Task: estimate the r2SCAN result for Hg on the Ga site (4-fold site) in Ca2TaIr4Ga3 (C222) (1 in 9).
Answer: substitution energy E_sub 2.13 eV

Q: What does PET-OMAD-S (machine-learned potential) give for Zr substituting for Sc (14-fold site) in Sc4PtCu2Ga (R-3m) (1 in 16)?
A: The substitution energy E_sub is 0.44 eV.

Q: What does r2SCAN+rVV10 give for Ge on the Si site in Sr3SiO (Pnma) (1 in 8) (remark: doubtful: it includes the strain energy of another functional's geometry)?
A: The substitution energy E_sub is -0.55 eV.

Q: What does HSE06 give for Hg on the Cd site (site 1 of 3) in Cd3SbBr3 (Pm) (1 in 12)?
A: The substitution energy E_sub is 0.54 eV.

Q: What does HSE06 give for Te on the Se site (site 2 of 3) in HfSn3S5Se3 (Cm) (1 in 6)?
A: The substitution energy E_sub is 0.52 eV.

Q: What does PBEsol give for B substituting for N in V3Ga2N (P4132) (1 in 4)?
A: The substitution energy E_sub is 1.86 eV.

Q: What does AM05 give for O on the N site (site 1 of 3) in Mg2TiSiN4 (Pmn2_1) (1 in 16) (remark: doubtful: it includes the strain energy of another functional's geometry)?
A: The substitution energy E_sub is -1.26 eV.

Q: What does r2SCAN+SOC give for In on the Sn site in Cs2SrSn2S4 (C2/m) (1 in 6) (remark: doubtful: it includes the strain energy of another functional's geometry)?
A: The substitution energy E_sub is -0.10 eV.

Q: What does PBEsol give for Li on the Pd site (site 2 of 3) in Y2Pd4CuGa3 (C222) (1 in 12) (remark: doubtful: it relaxed to a cell whose proportions differ from the given one's by over 8%)?
A: The substitution energy E_sub is 1.01 eV.

Task: estimate the r2SCAN result for Co on the Ir site in CaIrP (P2_13) (1 in 8).
Answer: substitution energy E_sub 0.99 eV

Task: estimate the PET-OMat-S (machine-learned potential) result for vanadium on the Nb site in niobium diarsenide (C2/m) (1 in 16).
Answer: substitution energy E_sub 0.50 eV

Task: estimate the HSE06 result for P on the Si site in GeSiCSn (Pmc2_1) (1 in 8).
Answer: substitution energy E_sub 0.96 eV

Task: estimate the r2SCAN result for Ga on the Al site in BaLaAl2Ge2 (P-3m1) (1 in 8).
Answer: substitution energy E_sub -0.22 eV

Q: What does r2SCAN give for Nb on the Ti site in Ti2AlN (P6_3/mmc) (1 in 16)?
A: The substitution energy E_sub is 0.86 eV.

Q: What does PET-MAD-S 1.6 (machine-learned potential) give for Sn substituting for Ga in Ca2Mg3Ga (R-3m) (1 in 4)?
A: The substitution energy E_sub is -0.55 eV.

Task: estimate the AM05 result for Sb on the S site (4-fold site) in MgTa2S4 (Imm2) (1 in 20) (remark: doubtful: it includes the strain energy of another functional's geometry).
Answer: substitution energy E_sub 2.89 eV

Q: What does r2SCAN+D3(BJ)-ATM give for Ga substituting for Zr in Ruddlesden-Popper Ba2ZrO4 (I4/mmm) (1 in 5)?
A: The substitution energy E_sub is 7.16 eV.

Task: estimate the TM result for Au on the In site in Ti3In (Pm-3m) (1 in 8).
Answer: substitution energy E_sub -0.21 eV

Task: estimate the optB88-vdW result for In on the Ti site in D022 titanium trialuminide (I4/mmm) (1 in 16) (remark: doubtful: it includes the strain energy of another functional's geometry).
Answer: substitution energy E_sub 3.08 eV

Q: What does PET-OMat-S (machine-learned potential) give for Ru on the Ir site in CaIrO4 (P2_1/c) (1 in 4)?
A: The substitution energy E_sub is -0.86 eV.

Q: What does HSE06 give for Sr on the Ca site (14-fold site) in Ca9Sn3O2 (P-3m1) (1 in 18)?
A: The substitution energy E_sub is 0.25 eV.

Task: estimate the PET-OMat-S (machine-learned potential) result for Ti on the Pd site (site 2 of 2) in TiAl3-type Pd3In (I4/mmm) (1 in 24).
Answer: substitution energy E_sub -0.59 eV

Q: What does PBEsol give for Se on the Hg site in mercury(II) telluride (F-43m) (1 in 16)?
A: The substitution energy E_sub is 1.47 eV.

Q: What does PBEsol give for Mn on the Fe site in Sr3HfFe2O9 (P-3m1) (1 in 6) (remark: doubtful)?
A: The substitution energy E_sub is -1.43 eV.

Q: What does PBEsol give for Al substituting for Ga in Hf2GaAs3 (P-4m2) (1 in 8)?
A: The substitution energy E_sub is 0.00 eV.

Q: What does BLYP give for Co substituting for Ni in Ti5Ni4P4 (P-1) (1 in 8) (remark: doubtful: it includes the strain energy of another functional's geometry)?
A: The substitution energy E_sub is 0.17 eV.

Q: What does vdW-DF-cx give for Ag substituting for Zn in RuRhZnSn (F-43m) (1 in 8) (remark: doubtful: it includes the strain energy of another functional's geometry)?
A: The substitution energy E_sub is 1.25 eV.

Q: What does LDA give for Mn on the Co site in RhCo8S8 (I4/mmm) (1 in 16) (remark: doubtful: it includes the strain energy of another functional's geometry)?
A: The substitution energy E_sub is 1.12 eV.

Task: estimate the PBEsol result for S substituting for P in CdSnPAs (P1) (1 in 10) (remark: doubtful).
Answer: substitution energy E_sub -0.20 eV

Task: estimate the PBEsol result for Hf substituting for W in WAl5 (P6322) (1 in 6).
Answer: substitution energy E_sub -0.02 eV

Q: What does SG4 give for Zn substituting for Al (site 3 of 3) in Ca2Ag4Al5 (Fmmm) (1 in 15) (remark: doubtful: it includes the strain energy of another functional's geometry)?
A: The substitution energy E_sub is -0.01 eV.

Task: estimate the PET-OMat-S (machine-learned potential) result for Cu on the Pt site (site 3 of 4) in Ti2Pt9Pd (P4/mmm) (1 in 18).
Answer: substitution energy E_sub 0.40 eV